DFT results

- amorphous Si3N4 with 4.3 NH2 and 4.3 NH per nm², bis(cyclopentadienyl)dihydridomolybdenum adsorbed on a full inhibitor layer of acetylacetone (enol) (bound by Hacac + NH2* → C5H7O2* + NH3; 3.4 per nm²), 1.16 nm² cell, gas at 10 Pa: transition-state theory on rev-vdW-DF2//r²SCAN+rVV10 (remark: not checked against measurements; one patch of a glass that a learned potential made; the slab has a lower form; with estimated vibrations) log10 of the equilibrium fractional coverage by the intact molecule at 250 °C, ignoring reactions -8.2
- bare Ru(0001) surface, octylphosphonic acid adsorbed, supercell area 1.57 nm², p_gas = 10 Pa: transition-state theory on r²SCAN+rVV10 (remark: crowded by its periodic images) log10 of the equilibrium fractional coverage by the intact molecule at 250 °C, ignoring reactions 0.0
- α-cristobalite SiO2(101) at a coverage of 4.9 Cl nm⁻², HfCl4 adsorbed, supercell area 1.63 nm², p_gas = 10 Pa: transition-state theory on optB88-vdW//r²SCAN+rVV10 (remark: not checked against measurements) log10 of the equilibrium fractional coverage by the intact molecule at 250 °C, ignoring reactions -8.8
- amorphous HfO2 with 6.7 OH per nm², dimethylbis(methylcyclopentadienyl)hafnium adsorbed on a full inhibitor layer of bis(dimethylamino)dimethylsilane (bound by SiMe2(NMe2)2 + H* → SiC4H12N* + C2H7N; 1.7 per nm²), less one molecule per cell,, 1.19 nm² cell, gas at 10 Pa: transition-state theory on HSE06-D3(BJ)//r²SCAN+rVV10 (remark: not checked against measurements; one patch of a glass that a learned potential made; with estimated vibrations) log10 of the equilibrium fractional coverage by the intact molecule at 250 °C, ignoring reactions -0.2
- bare W(110) surface, MoOCl4 adsorbed on a full inhibitor layer of acetic acid (bound by AcOH → C2H3O2* + ½ H2; 7.4 per nm²), less one molecule per cell,, supercell area 1.48 nm², p_gas = 10 Pa: transition-state theory on optB88-vdW//r²SCAN+rVV10 (remark: not checked against measurements; each molecule is taken to wait as the bound ion; the adsorbed precursor is ionized, so this holds only at about one per cell; with estimated vibrations) log10 of the equilibrium fractional coverage by the intact molecule at 400 °C, ignoring reactions 0.0
- amorphous Al2O3 with 7.2 OH per nm², H2 adsorbed on a full inhibitor layer of pyrrole (bound by pyrrole + OH* → C4H4N* + H2O; 2.7 per nm²), 1.11 nm² cell, gas at 10 Pa: transition-state theory on r²SCAN+rVV10 (remark: this method missed its lab check on layers' densities and losses; one patch of a glass that a learned potential made; the slab has a lower form) log10 of the equilibrium fractional coverage by the intact molecule at 250 °C, ignoring reactions -8.2
- bare TiN(100), WCl5 adsorbed on a full inhibitor layer of aniline (bound by aniline → C6H6N* + ½ H2; 4.5 per nm²), 1.78 nm² cell, gas at 10 Pa: transition-state theory on optB88-vdW//r²SCAN+rVV10 (remark: not checked against measurements; its electronic state is in doubt; the adsorbed precursor is ionized, so this holds only at about one per cell; with estimated vibrations) log10 of the equilibrium fractional coverage by the intact molecule at 400 °C, ignoring reactions -7.4